DFT results

formula	system	method	remark	binding energy (positive if bound) relative to interstitial H 7.3 Å into the In0.5Ga0.5As (Fermi level at the VBM of In0.5Ga0.5As) [eV]	binding energy (positive if bound) relative to interstitial H 7.3 Å into the In0.5Ga0.5As (Fermi level at mid-gap of In0.5Ga0.5As) [eV]	binding energy (positive if bound) relative to interstitial H 7.3 Å into the In0.5Ga0.5As (Fermi level at the CBM of In0.5Ga0.5As) [eV]
Si on Ga's site with added H near the interface of Al2O3 on cation-terminated In0.5Ga0.5As(001)	3.7 Å into the In0.5Ga0.5As from interface 1, its upper cation-terminated (001) face against Al2O3	r2SCAN	one site in one model; the passivant doesn't stay bonded at the defect; includes a wider rearrangement of the stack; not checked against measurements	0.23	0.23	0.23